Computed values

monoclinic Lu3Cu2AgO6 (C2/m)
functional: DFT (r2SCAN)
highest zone-center phonon frequency of the computed cell: 664.6 1/cm
enthalpy of mixing ΔH_mix from the R-3m end members LuCuO2 and LuAgO2: 15.10 meV per atom

monoclinic SbAsTeSe2 (Cm)
functional: DFT-LDA
highest zone-center phonon frequency of the computed cell: 220.4 1/cm

LiYSe2 (R-3m), on the lattice of LiYS2
functional: DFT (PBEsol)
average nearest-neighbor distance: 2.668 angstrom
average distance from the Se site to its 6 nearest neighbors: 2.700 angstrom

orthorhombic Nb3VSn2 (Amm2)
functional: PET-OMat-S (machine-learned potential)
E_f: -0.10 eV/atom

Rb2K3AuO2Te (Pmm2), on the lattice of Rb2K3AgO2Te
functional: DFT (PBEsol)
frequency of the lowest Γ-point optical mode (negative values denote imaginary frequencies): 49.27 1/cm
⟨ε∞⟩: 3.444
long-wavelength index of refraction (isotropic average): 1.856

orthorhombic ZrVIr (Imma)
functional: DFT (r2SCAN)
volume: 16.4 Å³/atom

tetragonal AgGa2AsSe2 (I-4m2)
functional: hybrid DFT (HSE06)
remark: doubtful: it includes the strain energy of another functional's geometry
E_f: -0.52 eV/atom

triclinic CuNb2O6 (P-1)
functional: DFT (PBEsol)
remark: not the ground state
E_f: -2.19 eV/atom

hexagonal CrPt5 (P-62m)
functional: hybrid DFT (HSE06)
remark: not the ground state
frequency of the lowest Γ-point optical mode (negative values denote imaginary frequencies): 41.43 1/cm

tetragonal Rb2CdF2I2 (I4/mmm), (001) biaxial strain, ε = -1.5%
functional: DFT (r2SCAN)
total energy per atom referenced to zero strain: 2.789 meV per atom
⟨σ∥⟩ (tension positive): -1.063 GPa

cubic ordered Sn0.5Ge2.5N4 (F-43m), under biaxial strain of +1.6% in the (001) plane, other dimensions fixed
functional: DFT (PBEsol)
total energy per atom referenced to zero strain: 7.912 meV per atom
⟨σ∥⟩ (tension positive): 7.236 GPa

KLi2VO4 (I-42m)
functional: DFT (r2SCAN)
remark: without LO-TO splitting
highest-frequency Γ mode without LO–TO splitting: 833 1/cm

orthorhombic AlRuGa (Pmmm)
functional: hybrid DFT (HSE06)
vt (polycrystal): 3.470 km s⁻¹
Debye characteristic temperature from elastic data: 451.2 K

cubic LaYCd2 (Fm-3m)
functional: PET-OMat-S (machine-learned potential)
B0: 45 GPa

tetragonal MgPb2S2Se (I4/mmm)
functional: DFT (PBEsol)
remark: doubtful
static relative permittivity: 74.0

RbCdP (P63/mmc)
functional: DFT (PBEsol)
remark: doubtful: the gap is so narrow that the bands may be inverted
harmonic mean of the directional hole effective masses: 0.068 m0